Q: What does PBEsol give for hexagonal NbB<sub>2</sub> (under uniaxial strain of +2% in the [0001] direction)?
A: The minimum optical phonon frequency ω<sub>min</sub> at the Γ point (imaginary modes negative) is 419.8 1/cm.

Q: What does WC give for tetragonal BaTiO<sub>3</sub> [P4mm] (+1% biaxial strain parallel to (100))?
A: The energy relative to the unstrained structure is 1.956 meV/atom and the mean in-plane stress σ<sub>∥</sub> (positive = tensile) is 2.365 GPa.

Task: estimate the r2SCAN result for barium calcium zirconium oxide (BaCaZr<sub>2</sub>O<sub>6</sub>) [I-42m] (with the lattice vectors of BaSrZr<sub>2</sub>O<sub>6</sub>).
Answer: mean nearest-neighbour distance 2.221 Å and average Ca-site bond length (8 nearest neighbors) 2.719 Å

Task: estimate the r2SCAN result for intermetallic TaIrCo<sub>2</sub> [P4/mmm] (+2.25% shear deformation between [110] and [001]).
Answer: electronic density of states near the Fermi level (within about 0.2 eV) 0.635 states/eV per atom, avg. Fermi velocity v<sub>F</sub> 3.400 10⁵ m/s, energy relative to the unstrained structure 4.073 meV/atom and shear stress σ<sub>s</sub> 4.524 GPa

Q: What does PBE give for magnesium zinc oxide (MgZn<sub>7</sub>O<sub>8</sub>) [R3m] (-0.5% biaxial strain parallel to (10-10))?
A: The c lattice constant is 63.69 Å, the D<sub>calc</sub> is 5.144 g cm⁻³, the mean nearest-neighbour distance is 1.997 Å, the shortest Mg–X distance (X in the first shell) is 1.984 Å, the distance from magnesium to the furthest atom in its first coordination sphere is 1.986 Å and the (10-10) out-of-plane strain is 0.513 %.

Q: What does PBE give for manganese zinc germanide (Mn<sub>6</sub>ZnGe) [P4/mmm] (with the lattice vectors of Mn<sub>6</sub>SnGe)?
A: The mean nearest-neighbour distance is 2.620 Å and the average Zn-site bond length (12 nearest neighbors) is 2.670 Å.

Task: estimate the SevenNet-l3i5 (machine-learned potential) result for ScAsO<sub>4</sub> [I-4].
Answer: V/N 24.3 Å³/atom

Task: estimate the revTPSS result for Pr2CuO4 [I4/mmm].
Answer: net magnetization 0.50 μB per atom

Q: What does MACE-MPA-0 (machine-learned potential) give for intermetallic TiWIr<sub>2</sub> [P4/mmm]?
A: The bulk modulus is 254 GPa.

Q: What does PBEsol give for CaMg2As2 [P-3m1]?
A: The elastic stiffness c33 is 88.18 GPa, the elastic stiffness c44 is 42.14 GPa, the isotropic Poisson ratio (VRH) is 0.212, the longitudinal wave velocity of the polycrystalline aggregate is 5.492 km s⁻¹, the aggregate shear-wave velocity V<sub>S</sub> is 3.319 km s⁻¹ and the Debye characteristic temperature from elastic data is 384.4 K.

Q: What does PBEsol give for KHP<sub>2</sub>O<sub>6</sub> [R32]?
A: The calculated E<sub>g</sub>^dir is 0.499 eV.

Task: estimate the r2SCAN result for zinc-blende HgSe (ε<sub>biax</sub> = +2.4% in the (001) plane, all other strains zero).
Answer: energy relative to the unstrained structure 10.27 meV/atom and mean in-plane stress σ<sub>∥</sub> (positive = tensile) 2.226 GPa

Task: estimate the PET-OMat-S (machine-learned potential) result for RbLaS2 [R-3m] (remark: without LO-TO splitting).
Answer: highest Γ-point phonon frequency 234 1/cm

Task: estimate the PBE result for Mg<sub>2</sub>Zn<sub>2</sub>S<sub>3</sub>Se [Amm2] (-2% biaxial strain parallel to (100)).
Answer: calculated E<sub>g</sub>^dir 2.212 eV

Task: estimate the PBE result for wurtzite InSb (ε<sub>biax</sub> = +3% in the (11-20) plane, all other strains zero).
Answer: energy relative to the unstrained structure 16.10 meV/atom and mean in-plane stress σ<sub>∥</sub> (positive = tensile) 2.296 GPa

Q: What does PET-MAD-S 1.6 (machine-learned potential) give for tantalum niobium silicide (Ta<sub>2</sub>NbSi<sub>6</sub>) [C222] (under uniaxial strain of +1.2% in the [010] direction)?
A: The V/N is 14.4 Å³/atom.